formula & space group & theory & result \\
\hline
GaZn$_3$Mg & P2$_1$/m & r²SCAN & E$_{form}$ -0.03 eV atom⁻¹ \\
C$_{12}$H$_{11}$ClN$_2$O$_3$ & P2$_1$ & r2SCAN+rVV10 & avg. Bader vol. (C) 9.9 Å^3; avg. Bader vol. (H) 5.2 Å^3; avg. Bader vol. (O) 16.5 Å^3; avg. Bader vol. (N) 12.7 Å^3; avg. Bader vol. (Cl) 30.4 Å^3 \\
ordered InBr$_{0.6}$Cl$_{0.4}$ & C2/m & r2SCAN+rVV10 shifted to the HSE06 gap & n(0) 2.65; ion-clamped dielectric constant 7.01; index of refraction at 589 nm 2.88; birefringence Δn at long wavelengths 0.004; Δn at 589 nm 0.008; direct absorption edge (α = 1 μm⁻¹) 1.50 eV \\
LaPS4 & P21/m & r2SCAN+rVV10 shifted to the HSE06 gap & direct absorption edge (α = 1 μm⁻¹) 3.64 eV; calculated E$_{onset}$ − E$_g$ 0.56 eV; direct absorption edge (α = 10 μm⁻¹) 4.08 eV; α at 589 nm (direct transitions only) 0.00 per μm; ideal solar cell efficiency for a 0.5 μm thick absorber with direct absorption only 1.2 % \\
GaLaTe$_2$ & R$\bar{3}$m & r²SCAN & r2SCAN gap without SOC 0.62 eV \\
Ga$_2$CuPd$_4$Sc & P4/mmm & r²SCAN & (ρλ)_max (worst transport axis) 16.5 ×10⁻¹⁶ Ω m² \\
HfMg & R$\bar{3}$m & r²SCAN & d$_{NN}$(Hf–Hf) 3.02 Å; d$_{NN}$(Mg–Mg) 3.20 Å \\
BaRhIn & C2/m & r²SCAN & modulus of rigidity 16.7 GPa; tensile modulus 43.3 GPa; transverse contraction ratio 0.30; density 6.90 g/cm^3; B 35.4 GPa; universal anisotropy index A^U 1.6 \\
PaPdKSe$_3$ & Cmcm & r2SCAN+rVV10 & electron effective mass along a 4.3 m0 \\
GaZnCuCo & P4mm & r²SCAN & number of electrons in occupied 3d states per Co atom 8.0; DOS-weighted average of E − E$_F$ over occupied Co 3d states -1.95 eV; number of electrons in occupied 3d states per Cu atom 9.7; DOS-weighted average of E − E$_F$ over occupied Cu 3d states -3.74 eV; number of electrons in occupied 3d states per Zn atom 10; DOS-weighted average of E − E$_F$ over occupied Zn 3d states -7.65 eV \\
Ga$_4$Ba$_3$Ge$_2$ & C2/m & r²SCAN & absorptive part of the interband relative permittivity at 3 eV 12; absorptive part of the interband relative permittivity at 5 eV 7.6 \\
Sc3PtN & Pm-3m & r²SCAN & Sc magnetic moment 0.14 μ_B; Pt magnetic moment 0.06 μ_B \\